DFT results

Within DFT-r2SCAN, AcO9Ta3 (Pnma, #62) is found to have a B_0 of 196 GPa. As2SiZn (C222, #21) was studied in DFT-r2SCAN, where its B_0 equals 77 GPa. Within DFT-r2SCAN, C3Mo2W (R32, #155) is found to have a B_0 of 377 GPa. Within DFT-r2SCAN, CuO6PdV (P4_2nm, #102) is found to have a B_0 of 210 GPa. Ag2Al3Ba (P6/mmm, #191) was studied in DFT-r2SCAN, where its B_0 equals 68 GPa. Within DFT-r2SCAN, PSSi2TaZr (P4/nmm, #129) is found to have a B_0 of 144 GPa. Within r2SCAN+rVV10, CoSn8 (P-62m, #189) is found to have a B_0 of 55 GPa. BaO7Pd3 (R-3, #148) was studied in r2SCAN+rVV10, where its B_0 equals 85 GPa. Within DFT-r2SCAN, Ba16O40OsW7 (Cm, #8) is found to have a B_0 of 89 GPa. Within r2SCAN+rVV10, Ba3Al2As4 (Pnma) is found to have a B_0 of 43 GPa. AlHg2In3P8Sn2 (P-4, #81) was studied in r2SCAN+rVV10, where its B_0 equals 72 GPa. PtSiSn (F-43m, #216) was studied in DFT-r2SCAN, where its B_0 equals 128 GPa. Within DFT-PBEsol, Ge5N10O6Re4Zn3 (R3m, #160) is found to have a B_0 of 241 GPa. Dy6Ni16Be7 (Fm-3m) was studied in DFT-r2SCAN, where its B_0 equals 122 GPa. BNi (P6_3/mmc, #194) was studied in DFT-PBEsol, where its B_0 equals 274 GPa. Be2MgTe3 (Cmc2_1, #36) was studied in DFT-r2SCAN, where its B_0 equals 51 GPa. Within DFT-r2SCAN, Ge3Sc2Zr (Cmcm, #63) is found to have a B_0 of 108 GPa. CuSZr3 (Cmcm, #63) was studied in DFT-r2SCAN, where its B_0 equals 128 GPa. Hf7Pt8AlGe8 (F-43m) was studied in DFT-r2SCAN, where its B_0 equals 161 GPa. LaRhSi3 (I4mm, #107) was studied in DFT-r2SCAN, where its B_0 equals 122 GPa. Within DFT-r2SCAN, As24Ga22ZnZr (I-4m2, #119) is found to have a B_0 of 71 GPa. Within DFT-r2SCAN, Ta (P2/m, #10) is found to have a B_0 of 200 GPa. When Ta (Im-3m) is measured, the bulk modulus is 194.2 GPa (shock wave). Within r2SCAN+rVV10, KLi3O4Ti (P-1, #2) is found to have a B_0 of 70 GPa. Within r2SCAN+rVV10, Be3Cd4MgTe8 (P-4, #81) is found to have a B_0 of 48 GPa. Within DFT-r2SCAN, Al7F30KSi2 (P-3, #147) is found to have a B_0 of 46 GPa. Within DFT-r2SCAN, Be2AlSi2N5 (P21) is found to have a B_0 of 227 GPa. Nd2Ni2Sn (Immm) was studied in DFT-PBEsol, where its B_0 equals 88 GPa. Within DFT-r2SCAN, NiPt3Si4 (Pm, #6) is found to have a B_0 of 188 GPa. La7NaRh4Ru3Si5 (Imm2, #44) was studied in DFT-r2SCAN, where its B_0 equals 49 GPa. Within DFT-r2SCAN, AgAs2Cr2S4 (P3m1, #156) is found to have a B_0 of 57 GPa. Within DFT-r2SCAN, Co2Pt9 (I4/mmm) is found to have a B_0 of 253 GPa. Within DFT-r2SCAN, AsS36Ti19 (P-3m1, #164) is found to have a B_0 of 47 GPa.